Within HSE06 ΔSCF on r2SCAN geometries, an O atom (neighbours Ga at 1.87 Å (which has 4 O), Zn at 1.96 Å (4 O), In at 2.07 Å (4 O); 3.14 Å from the defect) at interstitial H (charge -1; as H on metal; nearest metals Zn at 1.9 Å, In at 1.9 Å, Zn at 2.2 Å, Zn at 2.5 Å and Zn at 3.2 Å) in amorphous In-Ga-Zn oxide (In:Ga:Zn = 1:1:4) (remark: not checked against measurements; a learned potential made the glass; usually not the lowest form at this charge; includes a lasting rearrangement of the glass; without the cell's charged background, about 0.2 eV higher per unit of positive charge) is found to have an O 1s chemical shift in binding energy, referenced to the average of all O sites in the defect-free film of -0.09 eV.
An O atom (bonded to 3 In and 1 Ga; 3.08 Å from the defect) at an O vacancy with one H 2.3 Å away (charge -1; as H on metal; the missing O was bonded to 2 In and 2 Ga; the metals nearest to the vacant site are In at 1.8 Å, Ga at 2.2 Å, In at 2.4 Å, Ga at 2.4 Å and In at 2.8 Å) in amorphous mixed oxide of indium, gallium and zinc in the atomic proportions 3:2:1 was studied in HSE06 on r2SCAN geometries (remark: such values missed their lab check; a learned potential made the glass; metals trap two of the electrons, and in HSE06 such forms are almost never as stable as charge +1), where its ¹⁷O C_Q equals 2.22 MHz.
A Zn atom (bonded to 4 O; 2.86 Å from the defect) at interstitial H (charge +1; as a hydroxyl; nearest metals Zn at 2.3 Å, Zn at 2.4 Å, In at 2.7 Å, Zn at 2.9 Å and Zn at 3.2 Å) in amorphous indium zinc oxide with an atomic In:Zn ratio of 1:3 was studied in DFT (r2SCAN) (remark: such values missed their lab check; a learned potential made the glass; includes a lasting rearrangement of the glass), where its ⁶⁷Zn quadrupole coupling C_Q (eQV_zz/h) equals 11.3 MHz and its quadrupolar asymmetry equals 0.42.
Within DFT (r2SCAN), an O atom (bonded to 2 Ga and 2 Zn; 2.85 Å from the defect) at an O vacancy holding one H (charge +1; as H on metal; the missing O was bonded to 1 Ga and 2 Zn; nearest metals Ga at 1.7 Å, Zn at 2.0 Å, Zn at 2.2 Å, Zn at 2.9 Å and Zn at 3.8 Å) in amorphous Ga-Zn oxide (Ga:Zn = 1:1) (remark: such values missed their lab check; a learned potential made the glass) is found to have a ¹⁷O C_Q of 3.28 MHz and a quadrupolar asymmetry of 0.37.
Within r2SCAN+rVV10, monolayer WS2 with an adsorbed Zn_3 cluster (most stable configuration found, no reaction with the surface) (remark: this method missed its lab check) is found to have a binding energy per atom relative to isolated adatoms (positive = bound) of 0.26 eV, an energy cost of splitting off one atom as an isolated adatom of 0.57 eV, a per-atom energy with the bulk metal as zero of 1.26 eV and a per-atom atomization energy of the supported cluster, to free atoms and the bare surface of 0.43 eV.
N on O's site next to Nb on Hf's site in monoclinic HfO2 [P21/c] (charge -1, spin 1/2, on the O site with 4 Hf at a mean 2.20 Å, about C1 symmetry, nucleus: Hf with 6 O at 2.06 to 2.25 Å and 1 N at 2.12 Å, 3.34 Å from the atom with the most spin, mean of 2 alike) was studied in PBEsol on HSE06 geometries, where its Voronoi atomic spin population ρ equals 0.012 electrons.
Within optB88-vdW//rev-vdW-DF2, the reaction Ni(tmeda)Cl2* → Ni(CH3N(CH2)CH2CH2N(CH3)CH3)Cl2* + H* on Al-terminated Ni2Al3(10-11) (tmeda: tetramethylethylenediamine) (remark: the same calculation in rev-vdW-DF2 missed its lab check; it probably has a faster way to split) is found to have an activation energy from the adsorbed reactant of 1.40 eV and an ETS relative to the gas-phase reactant of -3.63 eV.
Oxygen-site nitrogen next to oxygen-site nitrogen in rutile germanium(IV) oxide (charge 0, spin 1, about C2h symmetry, nucleus: Ge with 5 O at 1.88 to 1.89 Å and 1 N at 1.94 Å, 1.94 Å from the atom with the most spin, mean of 2 alike) was studied in r2SCAN on HSE06 geometries, where its e²qQ/h of ⁷³Ge equals -14.7 MHz and its Voronoi atomic spin population ρ equals -0.009 electrons.
Within harmonic transition-state theory on optB88-vdW//rev-vdW-DF2, Al(N(CH3)2)3(ads) + ZrCl4(ads) → Al(N(CH3)2)3Cl(ads) + ZrCl3(ads) on Al-terminated D0₂₃-ZrAl3(110) (remark: the same calculation in rev-vdW-DF2 missed its lab check on barriers) is found to have a base-10 logarithm of the per-site forward rate constant in s⁻¹ at 200 °C and unit coverages of -0.6, a base-10 logarithm of the per-site forward rate constant in s⁻¹ at 300 °C and unit coverages of 1.9, a base-10 logarithm of the per-site forward rate constant in s⁻¹ at 400 °C and unit coverages of 3.7 and a log₁₀(k_−1/s⁻¹), reverse step, per site with θ = 1 for each reacting adsorbate, T = 300 °C of 9.9.
Zinc-site germanium in zinc blende ZnSe [F-43m] (spin-polarized, total moment 1 μB at charge state +1 and 0 μB at charge state 0) was studied in HISS, where its configuration coordinate displacement ΔQ for the +1/0 transition equals 3.04 amu^½ Å and its maximum displacement of any atom between the q = +1 and q = 0 geometries equals 0.15 Å.
The band of the Hf-O stretch of OH bonded to Hf (mixed with the motion of the slab's own bonds; the highest in wavenumber of 3 such; one mode per cell) at the reacting site before the step Hf-O-H* + SiH(NMe2)3 → Hf-O-SiH(NMe2)2* + HNMe2 (earlier: HfCl4 binds at O-H and loses Cl as HCl, then H2O replaces the grafted group's Cl with OH, releasing HCl (three times)) on (101)-oriented alpha-cristobalite SiO2 with 4.9 Q3 Si-OH surface sites per nm² (cell area 1.6 nm²) was studied in DFT-PBEsol (remark: not checked against measurements; less sure, as it couples to atoms that were held), where its infrared intensity I⊥ (per cell, field perpendicular to the surface plane) equals 63 km/mol.
Within r2SCAN+rVV10, an S vacancy with added F near the interface of amorphous Al2O3 on monolayer MoS2 (1.5 Å into the monolayer MoS2 from interface 1) (remark: one site in one model; includes a wider rearrangement of the stack; not checked against measurements) is found to have a binding energy (positive if bound) relative to interstitial F 1.8 Å into the amorphous Al2O3 (Fermi level at the VBM of monolayer MoS2) of 2.72 eV and a binding energy (positive if bound) relative to interstitial F 1.8 Å into the amorphous Al2O3 (Fermi level at mid-gap of monolayer MoS2) of 1.17 eV.
Within detailed balance with unit sticking on rev-vdW-DF2, adsorbed SiCl3I on Co/Si-terminated CoSi2(110) (remark: this method missed its lab check on binding energies) is found to have a log10 of the desorption rate constant in s⁻¹ at 200 °C of 9.8, a log10 of the desorption rate constant in s⁻¹ at 300 °C of 10.9 and a log10 of the desorption rate constant in s⁻¹ at 400 °C of 11.7.
Within binary-encounter-Bethe (BEB) theory on G0W0 levels//ωB97X-D3(BJ), gaseous MeSH (name: methanethiol) (remark: not checked against measurements) is found to have a Maxwellian electron-impact ionization rate coefficient at Te = 2 eV of 2.6e-16 m³/s, a Maxwellian electron-impact ionization rate coefficient at Te = 3 eV of 1.9e-15 m³/s, a Maxwellian electron-impact ionization rate coefficient at Te = 5 eV of 1.2e-14 m³/s and a Maxwellian electron-impact ionization rate coefficient at Te = 10 eV of 5.7e-14 m³/s.
The ligand transfer F* + SiCl(CH3)3 → Cl* + SiF(CH3)3, which hands Cl to a top Ga atom (originally bonded to 5 F) on GaF3(01-12) at its fivefold site (2.01 nm² cell) was studied in ωB97M-V//r2SCAN+rVV10 (remark: r2SCAN+rVV10 missed its lab check on barriers; a lower path may exist), where its E(TS) − E(adsorbed state) equals 0.56 eV, its transition-state energy relative to the separated reactants equals -0.66 eV and its backward barrier from the adsorbed product state equals 0.89 eV.
Within hybrid DFT (HSE06), interstitial C next to interstitial O in 4H-SiC [P63mc] (net spin 0 μB at charge 0 and 1 μB at charge -1, in a metastable form at charge 0) is found to have a (0/-) CTL above the VBM of 1.89 eV and a (0/-) CTL below the CBM of 1.25 eV.
An In atom (neighbours O at 2.07, 2.08, 2.09 and 2.33 Å; nearest metal Ga at 2.94 Å; 2.96 Å from the defect) at an O vacancy holding one H (charge 0; as H on metal; the missing O was bonded to 1 In and 3 Zn; nearest metals Zn at 2.0 Å, Zn at 2.0 Å, In at 2.2 Å, Zn at 2.8 Å and In at 3.0 Å) in amorphous mixed oxide of indium, gallium and zinc in the atomic proportions 3:1:1 was studied in HSE06 on r2SCAN geometries (remark: not checked against measurements; a learned potential made the glass; it may ionize in a larger cell; this method's Ga and In couplings were 30 to 70% too small in two measured radicals; the isotropic part lacks core polarization; this form is never the stable one in HSE06), where its ¹¹⁵In isotropic hyperfine coupling constant equals 2289 MHz, its smallest-magnitude principal value of the ¹¹⁵In hyperfine tensor equals 2238 MHz, its principal hyperfine parameter Aii of ¹¹⁵In (second largest in magnitude) equals 2245 MHz and its largest-magnitude principal value of the ¹¹⁵In hyperfine tensor equals 2384 MHz.
Within rev-vdW-DF2, the band of the antisymmetric In-C stretch of CH3 bonded to In (one mode per cell) at the reacting site after the step InMe3 → InMe2* + Me* on Ru(0001), with a quarter layer of O in hcp hollows (2×2) (1.0 nm² cell) (remark: not checked against measurements; the product may have lower forms) is found to have an infrared intensity I⊥ (per cell, field perpendicular to the surface plane) of 0.0 km/mol.
Within PBE0-D3(BJ)/SMD//B3LYP-D4, the aqueous cleavage of the Si-O bond of Si(CH2OH)(OH)2-OSiH3 (a cluster model of a low-k film or a silane's monolayer) by water (helped by H3PO4) (1 M etchant, 3 more waters treated explicitly, associative channel) (remark: this method missed its lab check) is found to have a ΔG‡ at 25 °C (maximum rise in G from the reactants or any prior minimum) of 68.6 kJ mol⁻¹ and a log10(k_Eyring/s⁻¹) per bond at 25 °C with 1 mol/L etchant of 0.8.
an MFM capacitor at V = 0 (film: Pca21 Hf0.5Zr0.5O2 (001), both electrodes: TiN (111) with Ti termination) (8 cation planes thick, ordered alloy, rock-salt TiN strained to fit the film, abrupt single-domain model, polarization counted from cubic fluorite, with Nb in place of all the outermost cations and 1/2 O added for each outermost cation at its top interface) was studied in spin-polarized r2SCAN+rVV10 on geometries relaxed without spin (remark: not checked against measurements), where its up-polarity energy with respect to down polarity equals -0.44 J/m².
vacant O site near the junction of Si2N2O with the (001) surface of Si (depth 0.3 Å in a-Si2N2O from interface 1, site with 2 Si bonds, Fermi level at the Si valence-band maximum, referenced to O2 molecules) was studied in DFT (r2SCAN) (remark: one site in one model; includes a wider rearrangement of the stack; not checked against measurements), where its ΔHf (q = 0) equals 5.22 eV.
Within DFT (r2SCAN), ruthenium-site beryllium in ruthenium monosilicide (RuSi) [Pm-3m] (chemical-potential range limited by precipitation of the pure elements or by vacancies forming spontaneously, without other compounds as competing phases) (remark: not checked against measurements) is found to have a Be impurity formation energy in the Ru-rich limit, referenced to bulk Be of 1.91 eV and a Be impurity formation energy in the Si-rich limit, referenced to bulk Be of 1.64 eV.
V_O with added F near the a-SiO2/a-InGaZnO4 interface (depth in a-InGaZnO4 = 2.2 Å, relative to interface 2) was studied in hybrid DFT (HSE06) (remark: one site in one model; the defect moves or rebonds away from this site; an unsure charge correction; a lower structure may be missing; not checked against measurements), where its fluorine binding energy with respect to interstitial F 5.1 Å into amorphous InGaZnO4 (positive = bound), Fermi level at the valence-band maximum of amorphous InGaZnO4 equals 1.43 eV and its Eb (positive if bound) vs. interstitial F 5.1 Å into amorphous InGaZnO4, EF at mid-gap of amorphous InGaZnO4 equals 1.43 eV.
gaseous Mo(NtBu)2Br2 (name: dibromobis(tert-butylimido)molybdenum) was studied in binary-encounter-Bethe (BEB) theory on G0W0 levels//ωB97X-D3(BJ) (remark: not checked against measurements), where its Maxwellian electron-impact ionization rate coefficient at Te = 2 eV equals 1.1e-15 m³/s, its Maxwellian electron-impact ionization rate coefficient at Te = 3 eV equals 9.1e-15 m³/s, its Maxwellian electron-impact ionization rate coefficient at Te = 5 eV equals 5.8e-14 m³/s and its Maxwellian electron-impact ionization rate coefficient at Te = 10 eV equals 3e-13 m³/s.